Relaxed structures from a DFT study of CH2N(CH2)CH2 adsorbed on Al/Cu-terminated η2-CuAl(001) (axes b < c < a)

They can include metastable forms and reference structures, such as a clean host or a free molecule. Learned potentials proposed many of the starting structures, and made any amorphous part.

A slab (Al60C3Cu55H6N), relaxed in rev-vdW-DF2 with the first 80 atoms held:
125
Lattice="11.861 0 0 -5.7262 10.3872 0 0 0 27.5" pbc="T T F"
Al 3.222 1.439 6
Cu 5.719 1.651 6.026
Al -0.295 3.516 6
Cu 2.202 3.728 6.026
Al 8.048 5.594 6
Cu -1.315 5.806 6.026
Al 4.531 7.671 6
Cu 7.028 7.883 6.026
Al 1.013 9.749 6
Cu 3.511 9.961 6.026
Al 8.217 1.863 6.053
Al 4.699 3.94 6.053
Al 1.182 6.018 6.053
Al -2.335 8.095 6.053
Al 6.008 10.173 6.053
Cu 1.074 1.818 7.314
Cu 9.417 3.895 7.314
Cu 5.9 5.973 7.314
Cu 2.382 8.05 7.314
Cu -1.135 10.128 7.314
Cu 10.333 1.429 7.399
Cu 6.815 3.507 7.399
Cu 3.298 5.584 7.399
Cu -0.219 7.662 7.399
Cu -3.737 9.739 7.399
Al 5.745 1.694 8.638
Al 2.228 3.772 8.638
Al -1.29 5.849 8.638
Al 7.054 7.926 8.638
Al 3.536 10.004 8.638
Al 2.954 0.985 8.86
Al -0.563 3.063 8.86
Al 7.78 5.14 8.86
Al 4.263 7.217 8.86
Al 0.745 9.295 8.86
Al 0.163 0.276 9.083
Al 8.507 2.353 9.083
Al 4.989 4.431 9.083
Al 1.472 6.508 9.083
Al -2.046 8.586 9.083
Cu 7.436 0.541 10.321
Cu 3.919 2.618 10.321
Cu 0.401 4.696 10.321
Cu -3.116 6.773 10.321
Cu 5.227 8.851 10.321
Cu 4.834 0.152 10.406
Cu 1.317 2.229 10.406
Cu -2.201 4.307 10.406
Cu 6.143 6.384 10.406
Cu 2.625 8.462 10.406
Al 9.552 0.107 11.668
Cu 0.189 0.319 11.694
Al 2.686 0.531 11.72
Al 6.035 2.185 11.668
Cu 8.532 2.397 11.694
Al -0.832 2.608 11.72
Al 2.517 4.262 11.668
Cu 5.015 4.474 11.694
Al 7.512 4.686 11.72
Al -1 6.34 11.668
Cu 1.497 6.551 11.694
Al 3.995 6.763 11.72
Al -4.518 8.417 11.668
Cu -2.02 8.629 11.694
Al 0.477 8.841 11.72
Cu 7.404 0.486 12.982
Cu 3.886 2.564 12.982
Cu 0.369 4.641 12.982
Cu -3.148 6.718 12.982
Cu 5.195 8.796 12.982
Cu 4.802 0.097 13.067
Cu 1.284 2.175 13.067
Cu -2.233 4.252 13.067
Cu 6.111 6.33 13.067
Cu 2.593 8.407 13.067
Al 0.214 0.362 14.305
Al 8.557 2.44 14.305
Al 5.04 4.517 14.305
Al 1.523 6.595 14.305
Al -1.995 8.672 14.305
Al 5.774 1.767 14.535
Al 7.103 7.987 14.535
Al 3.57 10.062 14.52
Al 2.271 3.805 14.578
Al -1.281 5.903 14.578
Al -0.557 3.074 14.667
Al 4.282 7.258 14.732
Al 0.772 9.332 14.732
Al 3.013 1.018 14.755
Al 7.781 5.208 14.755
Cu 10.235 1.264 16.058
Cu 6.73 3.378 16.061
Cu 0.647 5.111 16.058
Cu 3.195 5.47 16.065
Cu -0.269 7.516 16.065
Cu -3.808 9.602 16.061
Cu 7.689 0.988 16.162
Cu 4.149 3.094 16.23
Cu -2.81 7.204 16.23
Cu 5.497 9.288 16.162
Al 0.609 1.021 17.09
Al 8.944 3.104 17.09
Cu -0.484 3.196 17.086
Al 5.414 5.153 17.116
Al -1.618 9.306 17.116
Cu 4.366 7.367 17.213
Cu 0.827 9.457 17.213
Al 3.265 9.545 17.242
Cu 3.032 1.178 17.259
Al 5.506 1.326 17.307
Cu 7.912 5.301 17.259
Al 6.847 7.539 17.307
Al 1.817 7.091 17.428
Al 1.974 3.522 17.525
Al -1.386 5.508 17.526
C 1.538 6.611 19.433
C 1.519 4.183 19.531
C -0.585 5.434 19.531
N 0.819 5.401 19.664
H 2.545 6.54 19.87
H 0.998 7.46 19.877
H 0.952 3.35 19.962
H 2.515 4.258 19.992
H -1.046 4.539 19.967
H -0.995 6.347 19.989

A slab (Al60C3Cu55H6N), relaxed in rev-vdW-DF2 with the first 80 atoms held:
125
Lattice="11.861 0 0 -5.7262 10.3872 0 0 0 27.5" pbc="T T F"
Al 3.222 1.439 6
Cu 5.719 1.651 6.026
Al -0.295 3.516 6
Cu 2.202 3.728 6.026
Al 8.048 5.594 6
Cu -1.315 5.806 6.026
Al 4.531 7.671 6
Cu 7.028 7.883 6.026
Al 1.013 9.749 6
Cu 3.511 9.961 6.026
Al 8.217 1.863 6.053
Al 4.699 3.94 6.053
Al 1.182 6.018 6.053
Al -2.335 8.095 6.053
Al 6.008 10.173 6.053
Cu 1.074 1.818 7.314
Cu 9.417 3.895 7.314
Cu 5.9 5.973 7.314
Cu 2.382 8.05 7.314
Cu -1.135 10.128 7.314
Cu 10.333 1.429 7.399
Cu 6.815 3.507 7.399
Cu 3.298 5.584 7.399
Cu -0.219 7.662 7.399
Cu -3.737 9.739 7.399
Al 5.745 1.694 8.638
Al 2.228 3.772 8.638
Al -1.29 5.849 8.638
Al 7.054 7.926 8.638
Al 3.536 10.004 8.638
Al 2.954 0.985 8.86
Al -0.563 3.063 8.86
Al 7.78 5.14 8.86
Al 4.263 7.217 8.86
Al 0.745 9.295 8.86
Al 0.163 0.276 9.083
Al 8.507 2.353 9.083
Al 4.989 4.431 9.083
Al 1.472 6.508 9.083
Al -2.046 8.586 9.083
Cu 7.436 0.541 10.321
Cu 3.919 2.618 10.321
Cu 0.401 4.696 10.321
Cu -3.116 6.773 10.321
Cu 5.227 8.851 10.321
Cu 4.834 0.152 10.406
Cu 1.317 2.229 10.406
Cu -2.201 4.307 10.406
Cu 6.143 6.384 10.406
Cu 2.625 8.462 10.406
Al 9.552 0.107 11.668
Cu 0.189 0.319 11.694
Al 2.686 0.531 11.72
Al 6.035 2.185 11.668
Cu 8.532 2.397 11.694
Al -0.832 2.608 11.72
Al 2.517 4.262 11.668
Cu 5.015 4.474 11.694
Al 7.512 4.686 11.72
Al -1 6.34 11.668
Cu 1.497 6.551 11.694
Al 3.995 6.763 11.72
Al -4.518 8.417 11.668
Cu -2.02 8.629 11.694
Al 0.477 8.841 11.72
Cu 7.404 0.486 12.982
Cu 3.886 2.564 12.982
Cu 0.369 4.641 12.982
Cu -3.148 6.718 12.982
Cu 5.195 8.796 12.982
Cu 4.802 0.097 13.067
Cu 1.284 2.175 13.067
Cu -2.233 4.252 13.067
Cu 6.111 6.33 13.067
Cu 2.593 8.407 13.067
Al 0.214 0.362 14.305
Al 8.557 2.44 14.305
Al 5.04 4.517 14.305
Al 1.523 6.595 14.305
Al -1.995 8.672 14.305
Al 5.774 1.767 14.535
Al 7.104 7.987 14.535
Al 3.571 10.062 14.52
Al 2.271 3.805 14.578
Al -1.281 5.903 14.579
Al -0.557 3.074 14.668
Al 4.282 7.259 14.732
Al 0.772 9.332 14.731
Al 3.014 1.018 14.755
Al 7.781 5.208 14.755
Cu 10.236 1.264 16.059
Cu 6.73 3.379 16.061
Cu 0.647 5.111 16.059
Cu 3.195 5.47 16.065
Cu -0.269 7.516 16.066
Cu -3.807 9.602 16.061
Cu 7.69 0.989 16.162
Cu 4.149 3.094 16.229
Cu -2.81 7.205 16.231
Cu 5.497 9.288 16.162
Al 0.61 1.022 17.09
Al 8.945 3.105 17.089
Cu -0.482 3.197 17.088
Al 5.414 5.154 17.116
Al -1.617 9.307 17.116
Cu 4.366 7.367 17.213
Cu 0.827 9.458 17.212
Al 3.266 9.545 17.242
Cu 3.032 1.178 17.259
Al 5.506 1.327 17.308
Cu 7.913 5.301 17.26
Al 6.847 7.539 17.307
Al 1.817 7.092 17.427
Al 1.977 3.524 17.528
Al -1.384 5.508 17.529
C 1.53 6.62 19.432
C 1.535 4.193 19.534
C -0.581 5.423 19.535
N 0.823 5.404 19.666
H 2.535 6.564 19.876
H 0.978 7.466 19.866
H 0.98 3.356 19.976
H 2.534 4.282 19.988
H -1.032 4.52 19.965
H -0.999 6.328 20.002
